DFT results

GGA-PBEsol run on NaMn3O6 [No. 12], (1 0 0) surface, 9.4 Å thick film finished: work function = 5.66 eV
HSE06+D3(BJ) run on W2Mo3S6Se4 [No. 8] finished: calculated VBM–CBM gap = 1.45 eV
GGA-PBEsol run on ordered InAs0.8Sb0.2 [No. 44], (1 0 0) surface, 4.4 Å thick film finished: surface energy = 0.43 J/m2
PBEsol+DMFT run on TaWV2S8 [No. 156], neutral tungsten on the vanadium site (W_V) (site 2 of 2), 36-atom host supercell finished: largest long-lived d-shell local moment in the paramagnetic state = 0.512 μB, max. instantaneous d moment = 1.825 μB
TM run on platinum monoboride (PtB) [No. 139], (1 0 0) surface, 9.5 Å thick film (remark: doubtful: it includes the strain energy of another functional's geometry) finished: surface energy = 2.31 J/m2
r²SCAN+D3(BJ) run on HfZrTi2S8 [No. 10] finished: calculated VBM–CBM gap = 0.52 eV
r²SCAN run on MgHgSi2P4 [I-4], Ag substituting for Mg, 1 in 8 finished: energy of substitution = 2.27 eV
HSE06+D3(BJ) run on ZrTiSe4 [P2/m], Li substituting for Ti, 1 in 4 (remark: doubtful: this method may have relaxed the cell to another structure than the given one) finished: D(E) averaged from about 0.4 eV below to about 0.4 eV above E_F = 0.205 states/eV per atom
optB88-vdW run on Zr2PdAl [No. 123], hafnium atom occupying a zirconium lattice site (HfZr), substituted fraction x = 1/16 finished: D(E) averaged from about 0.4 eV below to about 0.4 eV above E_F = 0.770 states/eV per atom
HSE run on SrGa2B2O7 [Cmcm], N substituting for O (site 4 of 4), 3.57% N finished: unit-cell parameter a = 11.78 Å, lattice parameter b = 8.356 Å, c-axis lattice parameter = 5.756 Å, mean dopant–nearest-neighbour distance = 1.464 Å, relative variation of the volume per atom = 0.403 %
GGA-PBEsol run on U3FePt2Ga3 [No. 174] (remark: doubtful) finished: formation energy = -0.45 eV atom⁻¹
r²SCAN run on RuPdAs [No. 216], (1 1 0) surface, 6.1 Å thick film finished: work function = 4.84 eV
AM05 run on MnAl5 [No. 11], lead atom occupying an aluminum lattice site (PbAl) (site 4 of 4), substituted fraction x = 1/30 (remark: doubtful: it includes the strain energy of another functional's geometry) finished: energy of substitution = 1.16 eV
r²SCAN run on TiMo3Se3Te5 [No. 1], neutral titanium on the molybdenum site (TiMo) (next to 1 Se and 5 Te), pure-element reservoirs, 24-atom supercell (remark: doubtful: it includes the strain energy of another functional's geometry) finished: E_f = -0.54 eV
vdW-DF3-opt1 run on Sc6Au5Ga [No. 65], (0 1 0) surface, 7.1 Å thick film (remark: doubtful: it includes the strain energy of another functional's geometry) finished: surface energy = 1.33 J/m2
DFT-LDA run on Y2H2ClI3 [No. 156] finished: calculated maximum bandgap in the neighbourhood of the Fermi energy = 2.914 eV, calculated energy gap between occupied and unoccupied states = 2.914 eV
r²SCAN+rVV10 run on Pt5S5Se4Te [P3m1], neutral S-on-Pt antisite (site 1 of 5), 45-atom cell finished: D(E) averaged from about 0.4 eV below to about 0.4 eV above E_F = 0.220 states/eV per atom
optB88-vdW run on Sr2CaPd4Sb3 [No. 115], neutral vacant palladium site (VPd) (site 3 of 3), 30-atom host supercell finished: D(E) averaged from about 0.4 eV below to about 0.4 eV above E_F = 0.483 states/eV per atom
r²SCAN run on AgIn2 [No. 225], neutral vacant indium site (VIn), 24-atom host supercell finished: D(E) averaged from about 0.4 eV below to about 0.4 eV above E_F = 0.354 states/eV per atom
SevenNet-0 (machine-learned potential) run on La3Rh2In3 [No. 189] finished: Voigt–Reuss–Hill shear modulus = 15.89 GPa, Young's modulus E in the Hill approximation = 44.07 GPa, elastic stiffness constant C11 = 93.49 GPa, elastic stiffness constant C12 = 61.42 GPa, elastic stiffness constant C13 = 54.04 GPa, elastic stiffness constant C33 = 71.15 GPa
GGA-PBEsol run on MgMnSi [No. 129], (1 0 0) surface, 7.6 Å thick film finished: work function = 4.33 eV
r²SCAN run on GeSi11 [No. 146], nitrogen atom occupying a germanium lattice site (NGe), substituted fraction x = 1/4 (remark: doubtful) finished: cell spin magnetic moment = 0.250 μB, largest local magnetic moment (spin contribution) = 0.013 μB
HSE run on ordered Mg0.5Cd0.5Te [No. 26], silver atom occupying a magnesium lattice site (AgMg), substituted fraction x = 1/8 finished: calculated maximum bandgap in the neighbourhood of the Fermi energy = 2.127 eV, calculated energy gap between occupied and unoccupied states = 0.000 eV
r²SCAN run on Mn4CuS8 [No. 216] (remark: not the ground state) finished: calculated VBM–CBM gap = 0.00 eV
r²SCAN run on V2FeGa [No. 40], (1 1 0) surface, 7.5 Å thick film finished: surface energy = 2.54 J/m2
GGA-PBEsol run on CaMgCu [P31m], Au substituting for Cu (next to 3 Ca and 6 Mg), 1 in 18 finished: energy of substitution = -1.53 eV
r²SCAN run on Fe3Ni4 [No. 71], (0 0 1) surface, 8.7 Å thick film finished: surface energy = 2.53 J/m2
r²SCAN run on Y2RuNi [P4/mmm], Ta substituting for Y, 1 in 16 finished: unit-cell parameter a = 3.367 Å, c-axis lattice parameter = 6.745 Å, doped-site bond distance d_avg, averaged over the 8 nearest neighbours = 2.680 Å, relative variation of the volume per atom = -1.216 %
HSE run on Ag2CdSiS3Te [No. 8] finished: calculated VBM–CBM gap = 1.54 eV
HISS run on CoC4N2H4Cl2 [Cmmm], sheet, 2 layers finished: ionization potential (IP) = 6.99 eV
GGA-PBEsol run on T′-phase lanthanum cuprate, iridium atom occupying a copper lattice site (IrCu), substituted fraction x = 1/5 finished: D(E) averaged from about 0.4 eV below to about 0.4 eV above E_F = 0.216 states/eV per atom, DOS spin polarization near E_F = -29.49 %, cell spin magnetic moment = 2.275 μB, largest local magnetic moment (spin contribution) = 0.966 μB
revTPSS run on TiNbMo2Al12 [No. 139], neutral nitrogen at an interstitial site (N_i), pure-element reservoirs, 32-atom supercell (remark: doubtful: it includes the strain energy of another functional's geometry) finished: E_f = 0.09 eV